Calculations on FeNbO6Pb2 (#123) (lattice parameters set to Ba2FeNbO6 values) with GGA-PBEsol yield a near-Fermi-level density of states (DOS, window half-width ≈ 0.2 eV) of 0.241 states/eV per atom, a spin polarisation near the Fermi level of -47.82 % and a largest atomic spin magnetic moment of 3.357 μB. Measurements on unstrained PbFe0.5Nb0.5O3 (alloy, rhombohedral perovskite, R3) find an ordered moment of 0.8 μB (polycrystal, for Fe, 77 K, neutron diffraction).
Calculations on CoCrCuPb (#216) with WC (remark: doubtful) yield a near-Fermi-level density of states (DOS, window half-width ≈ 0.2 eV) of 1.311 states/eV per atom, a mean carrier speed at the Fermi energy of 2.152 10⁵ m/s, a spin polarisation near the Fermi level of 56.54 % and a largest atomic spin magnetic moment of 3.164 μB.
With GGA-PBE, we obtain for Ga3In2PSb4 (#160) (remark: doubtful: the k-mesh, or the interpolation on it, may be too coarse) a near-Fermi-level density of states (DOS, window half-width ≈ 0.2 eV) of 0.087 states/eV per atom.
With r²SCAN, we obtain for BaCd (#221) a near-Fermi-level density of states (DOS, window half-width ≈ 0.2 eV) of 0.726 states/eV per atom and a mean carrier speed at the Fermi energy of 6.290 10⁵ m/s.
Calculations on Mg2PbPBr3 (P4/mmm) with GGA-PBEsol yield a near-Fermi-level density of states (DOS, window half-width ≈ 0.2 eV) of 0.124 states/eV per atom.
With GGA-PBEsol, we obtain for NbP (Fm-3m) a near-Fermi-level density of states (DOS, window half-width ≈ 0.2 eV) of 0.709 states/eV per atom.
Calculations on NbNiSi (#216) (ε_biax = -1.5% in the (111) plane) with LDA (VWN) yield a near-Fermi-level density of states (DOS, window half-width ≈ 0.2 eV) of 0.886 states/eV per atom and a mean carrier speed at the Fermi energy of 3.242 10⁵ m/s.
With revPBE+D3, we obtain for Cd3Mg5 (#25) a near-Fermi-level density of states (DOS, window half-width ≈ 0.2 eV) of 0.329 states/eV per atom.
With RPBE, we obtain for NbPtSSe3 (#156) (lattice parameters set to VPtSSe3 values) a near-Fermi-level density of states (DOS, window half-width ≈ 0.2 eV) of 0.523 states/eV per atom.
With GGA-PBEsol, we obtain for GeMoSi (#107) (ε_biax = -1.2% in the (110) plane) (remark: doubtful) a near-Fermi-level density of states (DOS, window half-width ≈ 0.2 eV) of 0.106 states/eV per atom.
With WC, we obtain for HfMoN4Zr2 (#25) a near-Fermi-level density of states (DOS, window half-width ≈ 0.2 eV) of 0.383 states/eV per atom.
Calculations on TiNiSi4 (Amm2) with LAK (remark: doubtful: the average over energy may be far from the value at the Fermi level itself, and can even change the other way) yield a near-Fermi-level density of states (DOS, window half-width ≈ 0.2 eV) of 0.503 states/eV per atom.
With TPSS, we obtain for Ge4NiPd2Pt (#6) a near-Fermi-level density of states (DOS, window half-width ≈ 0.2 eV) of 0.314 states/eV per atom.
Calculations on HfO6Ta2 (#139) with GGA-PBEsol yield a near-Fermi-level density of states (DOS, window half-width ≈ 0.2 eV) of 0.964 states/eV per atom.
Calculations on cubic CTi with revTPSS yield a near-Fermi-level density of states (DOS, window half-width ≈ 0.2 eV) of 0.147 states/eV per atom.
Calculations on Co2OS (P-6m2) (at 2.5 GPa) with GGA-PBE (remark: doubtful) yield a near-Fermi-level density of states (DOS, window half-width ≈ 0.2 eV) of 0.610 states/eV per atom.
Calculations on CN4Zr5 (#87) with r²SCAN yield a near-Fermi-level density of states (DOS, window half-width ≈ 0.2 eV) of 0.289 states/eV per atom.
With PW91, we obtain for CdTm (#221) (remark: doubtful: the average over energy may be far from the value at the Fermi level itself, and can even change the other way) a near-Fermi-level density of states (DOS, window half-width ≈ 0.2 eV) of 4.089 states/eV per atom, a mean carrier speed at the Fermi energy of 1.125 10⁵ m/s and a spin polarisation near the Fermi level of -84.88 %.
With GGA-PBEsol, we obtain for GeHgN2 (#156) (remark: doubtful) a near-Fermi-level density of states (DOS, window half-width ≈ 0.2 eV) of 0.152 states/eV per atom.
With rSCAN, we obtain for CaMgCuO3 (Imm2) (at 4 GPa) a near-Fermi-level density of states (DOS, window half-width ≈ 0.2 eV) of 0.113 states/eV per atom.
Calculations on corundum-type Ti2O3 (R-3c) (+1% uniaxial strain along [11-20]) with GFN1-xTB (tight binding) yield a near-Fermi-level density of states (DOS, window half-width ≈ 0.2 eV) of 1.805 states/eV per atom, a ΔE vs. the undeformed cell of 0.547 meV/atom and a uniaxial stress σ (positive in tension) of 1.680 GPa.
Calculations on NaCl-type CeO (under biaxial strain of -1.5% in the (111) plane, other dimensions fixed) with GGA-PBE (remark: doubtful) yield a near-Fermi-level density of states (DOS, window half-width ≈ 0.2 eV) of 2.470 states/eV per atom.
With GGA-PBE, we obtain for Si4TaTi2V (#25) a near-Fermi-level density of states (DOS, window half-width ≈ 0.2 eV) of 0.528 states/eV per atom.
Calculations on AlRe3 (#166) with optB88-vdW yield a near-Fermi-level density of states (DOS, window half-width ≈ 0.2 eV) of 0.719 states/eV per atom and a mean carrier speed at the Fermi energy of 4.789 10⁵ m/s.
With GGA-PBE, we obtain for a sheet of NbSe2 a near-Fermi-level density of states (DOS, window half-width ≈ 0.2 eV) of 0.878 states/eV per atom.
With GGA-PBEsol, we obtain for Ge2Si2Ti3W (#25) a near-Fermi-level density of states (DOS, window half-width ≈ 0.2 eV) of 0.499 states/eV per atom.
With r²SCAN, we obtain for Ge3Y (#63) (under biaxial strain of -3% in the (001) plane, other dimensions fixed) a near-Fermi-level density of states (DOS, window half-width ≈ 0.2 eV) of 0.281 states/eV per atom, a ΔE vs. the undeformed cell of 23.12 meV/atom and an average in-plane stress (σ_xx + σ_yy)/2 (tensile > 0) of -6.392 GPa.
Calculations on NiAs-type MoN with WC yield a near-Fermi-level density of states (DOS, window half-width ≈ 0.2 eV) of 0.806 states/eV per atom and a mean carrier speed at the Fermi energy of 3.614 10⁵ m/s.
With SCAN, we obtain for CSi2 (P-3m1) (+1.5% uniaxial strain along [11-20]) a near-Fermi-level density of states (DOS, window half-width ≈ 0.2 eV) of 0.187 states/eV per atom.
With LDA, we obtain for GePb (#216) a near-Fermi-level density of states (DOS, window half-width ≈ 0.2 eV) of 0.185 states/eV per atom and a mean carrier speed at the Fermi energy of 7.726 10⁵ m/s.
Calculations on La3Tl (#221) with r²SCAN yield a near-Fermi-level density of states (DOS, window half-width ≈ 0.2 eV) of 1.411 states/eV per atom and a mean carrier speed at the Fermi energy of 2.852 10⁵ m/s.
With GGA-PBE, we obtain for GaTi2 (#194) a near-Fermi-level density of states (DOS, window half-width ≈ 0.2 eV) of 1.203 states/eV per atom.